Calculated properties

## Rh$_{4}$Ni$_{5}$(100) slab (space group #139), 15.5 Å thin film
SevenNet-0 (machine-learned potential) results
surface energy per unit area: 2.32 J m⁻²

## La$_{2}$NiCuGe$_{4}$ (space group #5), Pb at the Ge position (Pb$_\text{Ge}$) (site 2 of 4), 1 of 16 replaced
HSE06 results
ΔE$_{sub}$: 0.95 eV

## CaY$_{3}$ (space group #194), Ba at the Ca position (Ba$_\text{Ca}$), 1 of 6 replaced
PBEsol results
ΔE$_{sub}$: 0.29 eV

## Ba3O2 (space group I41md), (110) surface, 10.9 Å film
PBEsol results
surface energy per unit area: 0.25 J m⁻²